Q: What does DFT (r2SCAN) give for SnPb2STe2 (P3m1, no. 156) (under biaxial strain of -1.6% in the (0001) plane)?
A: The perpendicular strain ε_⊥ along the (0001) normal is 0.668 %.

Task: estimate the DFT (r2SCAN) result for TaLaCa2O6 (R-3, no. 148) (under biaxial strain of -0.8% in the (0001) plane).
Answer: perpendicular strain ε_⊥ along the (0001) normal 0.627 %

Task: estimate the r2SCAN+D3(BJ) result for Sn3SeS5 (P3m1, no. 156) (under biaxial strain of +0.75% in the (0001) plane).
Answer: perpendicular strain ε_⊥ along the (0001) normal -0.616 %

Q: What does DFT (r2SCAN) give for Ga3RuMg2 (R-3m, no. 166) (under biaxial strain of -2% in the (0001) plane)?
A: The perpendicular strain ε_⊥ along the (0001) normal is 1.097 %.

Task: estimate the DFT-PBEsol result for Ni5Pt (P-6m2, no. 187) (under biaxial strain of -0.75% in the (0001) plane).
Answer: perpendicular strain ε_⊥ along the (0001) normal 0.661 %

Q: What does r2SCAN+rVV10 give for CdI2-type GeI2 (P-3m1, no. 164) (under biaxial strain of -0.75% in the (0001) plane)?
A: The perpendicular strain ε_⊥ along the (0001) normal is 0.545 %.

Q: What does hybrid DFT (HSE06) give for SnInNaF6 (P312, no. 149) (under biaxial strain of +0.5% in the (0001) plane)?
A: The perpendicular strain ε_⊥ along the (0001) normal is -0.604 %.

Q: What does r2SCAN+rVV10 give for Sn2O3 (R-3, no. 148) (under biaxial strain of +1.2% in the (0001) plane)?
A: The perpendicular strain ε_⊥ along the (0001) normal is -1.287 %.

Q: What does DFT (r2SCAN) give for TiCsO6Cl (P312, no. 149) (under biaxial strain of +1.2% in the (0001) plane)?
A: The perpendicular strain ε_⊥ along the (0001) normal is -0.592 %.

Q: What does r2SCAN+D3(BJ) give for TiF (R-3m, no. 166) (under biaxial strain of +1% in the (0001) plane)?
A: The perpendicular strain ε_⊥ along the (0001) normal is -0.809 %.

Task: estimate the HSE06+D3 result for PtHfS4 (P-3m1, no. 164) (under biaxial strain of -2% in the (0001) plane).
Answer: perpendicular strain ε_⊥ along the (0001) normal 1.518 %

Q: What does DFT (r2SCAN) give for In2NP (P3m1, no. 156) (under biaxial strain of -1.5% in the (0001) plane)?
A: The perpendicular strain ε_⊥ along the (0001) normal is 1.058 %.

Q: What does DFT (r2SCAN) give for wurtzite MgSe (under biaxial strain of -1% in the (0001) plane)?
A: The perpendicular strain ε_⊥ along the (0001) normal is 0.893 %.

Task: estimate the DFT (r2SCAN) result for wurtzite MgTe (P63mc) (+0.75% biaxial strain in the (0001) plane).
Answer: perpendicular strain ε_⊥ along the (0001) normal -0.607 %

Q: What does DFT (r2SCAN) give for Al2B5N6P (R3m, no. 160) (under biaxial strain of +1.5% in the (0001) plane)?
A: The perpendicular strain ε_⊥ along the (0001) normal is -0.418 %.

Q: What does DFT (r2SCAN) give for Nb5TaS6 (P-31m, no. 162) (under biaxial strain of +1% in the (0001) plane)?
A: The perpendicular strain ε_⊥ along the (0001) normal is -0.756 %.

Q: What does DFT (r2SCAN) give for B2AsSb (R3m) (+1.6% biaxial strain in the (0001) plane)?
A: The perpendicular strain ε_⊥ along the (0001) normal is -0.379 %.

Task: estimate the DFT (r2SCAN) result for AlGa2ScN4 (P3m1, no. 156) (under biaxial strain of -3% in the (0001) plane).
Answer: perpendicular strain ε_⊥ along the (0001) normal 1.924 %

Task: estimate the r2SCAN+D3(BJ) result for Zr3S4Te2 (P3m1, no. 156) (under biaxial strain of -1% in the (0001) plane).
Answer: perpendicular strain ε_⊥ along the (0001) normal 0.456 %

Task: estimate the r2SCAN+D3(BJ) result for skippenite (Bi2Se2Te) (under biaxial strain of -1.5% in the (0001) plane).
Answer: perpendicular strain ε_⊥ along the (0001) normal 1.688 %

Q: What does DFT (r2SCAN) give for CaMg2BN3 (P63/mmc, no. 194) (under biaxial strain of -1% in the (0001) plane)?
A: The perpendicular strain ε_⊥ along the (0001) normal is 0.288 %.

Q: What does DFT (r2SCAN) give for Ca2SrBaO2Te2 (P3m1, no. 156) (under biaxial strain of +1.2% in the (0001) plane)?
A: The perpendicular strain ε_⊥ along the (0001) normal is -1.203 %.

Task: estimate the DFT (r2SCAN) result for Ba2ZnH6 (P-3m1) (-1.2% biaxial strain in the (0001) plane).
Answer: perpendicular strain ε_⊥ along the (0001) normal 0.599 %

Task: estimate the r2SCAN+D3(BJ) result for PtSnS2Te2 (P3m1, no. 156) (under biaxial strain of +1% in the (0001) plane).
Answer: perpendicular strain ε_⊥ along the (0001) normal -1.730 %

Task: estimate the DFT (r2SCAN) result for SnSi5C6 (P3m1) (-2.4% biaxial strain in the (0001) plane).
Answer: perpendicular strain ε_⊥ along the (0001) normal 0.521 %

Q: What does rVV10 give for Ge5SnS5Te (P3m1) (-1.2% biaxial strain in the (0001) plane) (remark: doubtful)?
A: The perpendicular strain ε_⊥ along the (0001) normal is 1.765 %.

Task: estimate the DFT (r2SCAN) result for CdAl4As4S (R3m) (-0.75% biaxial strain in the (0001) plane).
Answer: perpendicular strain ε_⊥ along the (0001) normal 0.407 %

Q: What does r2SCAN+D3(BJ) give for AlTe (R-3m, no. 166) (under biaxial strain of -0.75% in the (0001) plane)?
A: The perpendicular strain ε_⊥ along the (0001) normal is 0.427 %.

Q: What does r2SCAN+D3(BJ) give for PtSnZr2Se8 (P3m1, no. 156) (under biaxial strain of +1% in the (0001) plane)?
A: The perpendicular strain ε_⊥ along the (0001) normal is -0.831 %.

Task: estimate the DFT-PBEsol result for Pb2MgSe3 (P-3m1, no. 164) (under biaxial strain of -2.4% in the (0001) plane).
Answer: perpendicular strain ε_⊥ along the (0001) normal 2.363 %

Task: estimate the HSE06+D3 result for Ca2AsPS6 (R3, no. 146) (under biaxial strain of +0.5% in the (0001) plane).
Answer: perpendicular strain ε_⊥ along the (0001) normal -0.188 %

Task: estimate the DFT (r2SCAN) result for Ga2PSb (R3m) (+2.4% biaxial strain in the (0001) plane).
Answer: perpendicular strain ε_⊥ along the (0001) normal -1.011 %